At the DFT (r2SCAN) level, GeSi3 (Pmma) (-1% uniaxial strain along [100]) shows a d_max from Si to its first coordination shell of 2.389 Å and an average transverse strain of 0.194 %.